* additional O atom in a-W36Si14N50, in one cell, at the most stable site, with nearby atoms Si 1.66, W 2.16, W 2.60, W 2.61 Å away: r²SCAN (remark: a learned potential made the glass) Bader charge on O -1.45 e, approximate partial molar volume of oxygen (per atom) 3.7 Å3, greatest distance moved by a host atom (one of the tungsten atoms) 0.17 Å
* layer of Cl adatoms on Si-terminated ZrSi2(021) (lattice parameters c < a < b), surface cell area 0.92 nm²: rev-vdW-DF2 (remark: the surface itself rearranges; at best metastable in rev-vdW-DF2; may be far too high, as forms that rebuild the surface were set aside) φ (coverage 12.0 nm⁻²) 5.13 eV, mean net charge per adsorbate from Bader analysis, coverage 12.0 per nm² -0.69 e
* Mo2SbS2 [P21/m], r2SCAN structure, axes b < a < c: r2SCAN + Boltzmann transport with a constant mean free path (remark: not checked against measurements) [ρ(B) − ρ(0)]/ρ(0) (orbital, B ⊥ J, mean of three axes, Bλ = 100 T nm) 0.77 %, [ρ(B) − ρ(0)]/ρ(0) (orbital, B ⊥ J, mean of three axes, Bλ = 1000 T nm) 31 %, orbital Δρ/ρ (B ∥ I, three-axis average, Bℓ = 100 T nm) 0.44 %, orbital Δρ/ρ (B ∥ I, three-axis average, Bℓ = 1000 T nm) 15 %
* the gas-phase protolysis RhF6 + N2H4 → Rh(NH2NH)F5 + HF: PBE0-D3(BJ)//ωB97X-D3(BJ) (remark: the same calculation in ωB97M-V missed its lab check on activation energies) activation enthalpy ΔH‡ at 298 K (quartet pathway, relative to isolated reactants) -170.6 kJ/mol
* bare amorphous InGaZnO4, C atom (bonded to 3 H and In; C-In 2.18 Å) of intact adsorbed (3-dimethylaminopropyl)dimethylindium, coverage 0.86 per nm²: r2SCAN on r2SCAN+rVV10 geometries (remark: one small patch, and a learned potential made the glass; partly dissociated, with a bond stretched by over 18%; at best metastable, as a reacted form is lower) Q_Bader of C (ground state) -0.36 e, final-state Bader charge of C, including the core-hole charge -1.21 e, change in adsorbate Bader electron population from the ground state to the core-hole state (overestimates electron transfer) 0.13
* gas-phase reaction Ti(N(CH3)2)4 → TiH(N(CH3)2)3 + CH3NCH2: ωB97M-V//PBE0-D3(BJ) (remark: not checked against measurements) reaction enthalpy ΔrH at T = 298 K 184.2 kJ/mol
* bare TiN(100), reaction [C6H6N]* + MoO2Cl2 → Cl* + [C6H6N]MoO2Cl at a full inhibitor layer of aniline (bound by aniline → C6H6N* + ½ H2; 4.5 per nm²), 1.78 nm² cell: r2SCAN+rVV10 (remark: not checked against measurements) reaction energy from the separated reactants to the separated products -0.03 eV
* Zr monovacancy on the mixed Al–Zr termination of L1_2-type Zr3Al(100), lowest-energy surface reconstruction found within the (1×1) cell: r²SCAN (remark: not checked against measurements; uses lower magnetic states in which it wasn't relaxed) attempt frequency (Vineyard) 160 THz, absolute value of the transition-state imaginary frequency 2.9 THz
* 4H-SiC [P63mc], Pd on C's site, 4H polytype, hexagonal (h) C site, charge +2, no free-carrier scattering, 1e20 defects/cm³: HSE06 (partly with r2SCAN force constants) + T-matrix and Boltzmann transport (remark: the same calculation in r2SCAN missed its lab check on dopants that give free carriers; the defect's scattering is probably a little low; from a small supercell, whose images affect the defect strongly) mean phonon-defect scattering rate at 2 THz (force-constant perturbation only) 2.2 ns⁻¹, mean phonon-defect scattering rate at 3 THz (force-constant perturbation only) 560 ns⁻¹, mean phonon-defect scattering rate at 4 THz (force-constant perturbation only) 140 ns⁻¹, mean phonon-defect scattering rate at 6 THz (force-constant perturbation only) 25 ns⁻¹, mean phonon-defect scattering rate at 8 THz (force-constant perturbation only) 79 ns⁻¹, mean phonon-defect scattering rate at 12 THz (force-constant perturbation only) 99 ns⁻¹
* amorphous Al2O3 with 7.2 OH per nm², trimethoxy(phenyl)silane adsorbed, 2.22 nm² cell: HSE06-D3(BJ)//r2SCAN+rVV10 (remark: not checked against measurements; one patch of a glass that a learned potential made; the slab has a lower form) adsorption energy for molecular (undissociated) adsorption, negative if favourable -1.70 eV
* amorphous multicomponent oxide with In, Ga and Zn cations in a mole ratio of 2:1:1, O atom (bonded to 2 In, 1 Ga and 1 Zn at 1.93 to 2.16 Å) (the lower in coupling of 2 such), defect-free, melt-quenched sample 2: HSE06 on r2SCAN geometries (remark: such values missed their lab check; a learned potential made the glass) ¹⁷O quadrupole coupling constant (C_Q) -2.47 MHz
* SiH2I2 on hydroxylated monoclinic ZrO2(-111) with 4.5 bridging OH per nm², adsorbed as the whole molecule, 0.75 per square nanometre: rev-vdW-DF2//r2SCAN+rVV10 (remark: not checked against measurements; at best metastable, as a reacted form is lower in r2SCAN+rVV10; a bond of the surface opens) Ead (negative values indicate attraction to the surface) -1.64 eV
* substitutional defect Sb_Sn in an unsupported 1T-SnSe2 sheet one monolayer thick: HSE06 (remark: a lower bound, as the guest's own compounds aren't counted; not checked against measurements) neutral defect formation energy under Sn-rich conditions, with μ_Sb referenced to solid Sb 0.93 eV, neutral defect formation energy under Se-rich conditions, with μ_Sb referenced to solid Sb -0.29 eV
* a free-standing (010) film of 6 cation layers cut from polar orthorhombic (Pca21) Hf0.5Zr0.5O2, polar axis c, Hf and Zr in alternate planes, with 1 NH3 taken up on each face per 27 Å² cell: one-shot HSE06 on r2SCAN+rVV10 orbitals and geometries (remark: not checked against measurements) γ_surf (mean of both faces, relative to the crystal and free NH3 at 0 K) 1.01 J m-2, ΔE vs. bulk m-phase (P21/c) and free NH3 at 0 K 344.7 meV per cation, ΔE_bulk of the parent phase relative to the m-phase (P21/c) 66.1 meV per cation, E_ads per NH3 on the clean slab (negative if exothermic) -1.367 eV
* Si, S–vacancy pair, charge +1, spin 1/2, about Cs symmetry, nucleus: Si with 3 Si at 2.34 Å, with the most spin: r2SCAN on HSE06 geometries (remark: the isotropic part lacks core polarization) isotropic hyperfine constant a(²⁹Si) -328 MHz, ²⁹Si anisotropic hyperfine parameter b (with A∥ = a + 2b) -55.7 MHz
* As-doped SnO2 (P42/mnm, 6.25% of Sn sites substituted, 1.7×10²¹ cm⁻³), periodic dopants in charge state q = 0, undoped lattice parameters from r2SCAN, w/o SOC: HSE06 on r2SCAN geometries (remark: not checked against measurements) valence-band shift ΔEv relative to the undoped crystal, aligned at the host cores 0.002 eV, retained spectral weight at the valence band maximum (VBM) 99 %, VBM weight on As 0.0 %, energy shift of the bottom of the conduction band on doping, with the cores of the host atoms lined up -0.645 eV, CBM spectral weight 87 %, fraction of the conduction band edge state on arsenic 9.4 %
* AlN [P63mc], cleavage through a sheet of B on Al sites in the (10-10) plane, wurtzite structure, 1.62 B per nm² or 1 per 4 primitive cells of the plane, neutral cell, cut between atomic planes 1.79 Å apart, with Al and N outermost on both sides: r²SCAN (remark: on a k-mesh that may miss the band edges) computed bandgap at a rigid opening displacement of 0.25 Å 4.62 eV, computed bandgap at a rigid opening displacement of 0.45 Å 4.34 eV, computed bandgap at a rigid opening displacement of 0.65 Å 3.99 eV, computed bandgap at a rigid opening displacement of 0.9 Å 3.42 eV, computed bandgap at a rigid opening displacement of 1.4 Å 2.49 eV, computed bandgap at a rigid opening displacement of 2.2 Å 1.80 eV
* wet-etch step in which NH3 in water breaks the Si-O bond of the SiO2 cluster model SiF3-OSi(OH)3, microsolvated by 3 extra waters, 1 mol/L etchant, associative route: PBE0-D3(BJ)/SMD//B3LYP-D4 (remark: this method missed its lab check) free energy of activation ΔG_act (25 °C, max. rise from reactants or any prior minimum, even off-path) 72.9 kJ/mol, log10 k (Eyring, per bond, k in s⁻¹, 25 °C, 1 M etchant) 0.0
* gas-phase reaction PdMe2(cod) → PdMe(cod) + Me, cod: 1,5-cyclooctadiene: CCSD(T)//PBE0-D3(BJ) (remark: not checked against measurements) bond-breaking enthalpy at 298 K 249.7 kJ/mol
* amorphous multicomponent oxide with In, Ga and Zn cations in a mole ratio of 5:1:6, O atom (bonded to 2 In and 1 Zn at 1.90 to 2.16 Å), defect-free, melt-quenched sample 2: r2SCAN with semicore states (remark: such values missed their lab check; a learned potential made the glass) ¹⁷O quadrupole coupling constant (C_Q) 3.27 MHz
* CHCHO on the (111) surface of rhodium: rev-vdW-DF2 shortest C–Rh bond length between adsorbate and surface 2.09 Å, shortest O–Rh bond length between adsorbate and surface 2.07 Å, d_max(C-H) within the adsorbate 1.11 Å, intramolecular C–C bond length of the adsorbed species 1.43 Å, intramolecular C–O bond length of the adsorbed species 1.27 Å
* cyclo[C(CHCH2)CHCHCHCH] adsorbate on IrSi(011) with Si termination (axes b < a < c): rev-vdW-DF2 (remark: this method missed its lab check) reaction energy of formation from gaseous CH4 and gaseous H2 6.69 eV
* aminated monoclinic HfO2(001), with 3.8 bridging NH2 and 3.8 bridging OH per nm², after replacing 2.8 NH2 per nm² by F, 1.05 nm² surface cell: r2SCAN+rVV10 (remark: from a provisional projection; the starting surface has a lower form) arithmetic mean of the F-Hf ICOHP over added F atoms bonded to 2 Hf -3.87 eV, ICOBI bond index of the F–Hf bonds, averaged over added F with Hf coordination number 2 0.39
* C-type Y2O3, H in an interstitial position, charge +1, C1 symmetry, local vibrational mode: the 3rd highest of 3, a bend or wag of H across its bond to O: r²SCAN harmonic wavenumber shift Δν for ¹⁸O-for-¹⁶O substitution at one oxygen atom 0.99 Å from the defect's hydrogen -1.4 cm⁻¹
* bare CoSi2(111), ending in a Si-Co-Si trilayer, N atom (in C8H24N4Ta; bonded to 2 C and Ta, and to Si of the surface) of reacted Ta(NMe2)5 (split into C8H24N4Ta (on Co and Si) and C2H6N (on Si)), coverage 0.91 per nm²: PBEsol ΔSCF on r2SCAN+rVV10 geometries (remark: not checked against measurements; other products may be lower) N 1s CLS vs. the average over distinct N sites bonded to 2 C and Ta in gaseous pentakis(dimethylamido)tantalum(V), aligned to the vacuum level by adding the adsorbate-free slab's work function 1.10 eV
* (0001) surface of ruthenium with a quarter monolayer of oxygen in a (2×2) array of hcp hollows, following uptake of 23.8 fluorine atoms per square nanometer, 1.01 nm² surface cell: r2SCAN+rVV10 (remark: a rebuilt layer, which a real surface needn't reach; this method missed its lab check on level shifts) work function Φ 7.57 eV, work-function difference, modified minus unmodified surface 2.28 eV
* aqueous cleavage of the Si-Si bond of SiH-Si at a corner of a ten-atom cage cut from silicon and capped with H, as on a (111) face (a cluster model of silicon) by water, associative mechanism, in pure water, 3 extra water molecules treated explicitly: r2SCAN-D4/SMD//B3LYP-D4 (remark: this method missed its lab check) overall free-energy barrier ΔG‡ (25 °C, largest climb from the reactants or any earlier minimum) 127.1 kJ/mol, log10 of the Eyring rate constant per bond (s⁻¹) in pure water at 25 °C -9.5
* O vacancy that has trapped two H in amorphous In–Ga–Zn oxide of composition In:Ga:Zn = 2:3:1: DD-PBE0 (remark: a learned potential made the glass; not checked against measurements; in r2SCAN it would probably ionise first at some sites) std. dev. of the lowest single-hop energy barrier over sites, H migration among metal sites, charge state 0 0.54 eV
* β-Si3N4(0001) surface terminated with 6.0 NH2 and 6.0 NH per nm², band of the bend of NH bonded to two Si (the 4th highest in wavenumber of 4 such; one mode per cell) at the reacting site after the step N-HfCl3* + NH3 → N-HfCl2(NH2)* + HCl (earlier: HfCl4 binds at N-H and loses Cl as HCl), cell area 1.5 nm²: PBEsol (remark: not checked against measurements; the product may have lower forms; less sure, as it couples to atoms that were held; rough, from few k-points) sum of the two in-plane components of the infrared intensity per cell 230 km/mol
* AlH(CH3) on the Al-terminated (100) surface of RuAl precovered with 16.7 O/nm², surface cell area 1.07 nm²: rev-vdW-DF2 (remark: the surface itself rearranges; the layer rearranges into a lower form than its reference; an adsorbed state may be short-lived) shortest Al_ads–Al_surf distance 3.15 Å, intramolecular Al–C bond length of the adsorbed species 1.97 Å, d_max(C-H) within the adsorbate 1.11 Å, intramolecular Al–H bond length of the adsorbed species 1.59 Å
* Ti-doped t-Hf0.5Zr0.5O2 (P42/nmc, 37.5% Ti on cation sites), zero stress, one Ti12Hf10Zr10O64 special quasirandom structure (SQS): r²SCAN (remark: not checked against measurements; the tetragonal cell is distorted, and is tetragonal only on average) ε∞ (mean) 5.41
* Cl occupying the oxygen site in amorphous 5:1:3 In-Ga-Zn oxide, O site, original bond lengths Zn–O 1.99 Å, In–O 2.08 Å, Zn–O 2.12 Å, In–O 2.19 Å, EF at the CBM, referenced to ½Cl2 and ½O2: DD-PBE0 (remark: a learned potential made the glass; not checked against measurements; one site in one model; may include the glass's own relaxation; includes a lasting rearrangement of the glass) E^f (q = -1) 3.29 eV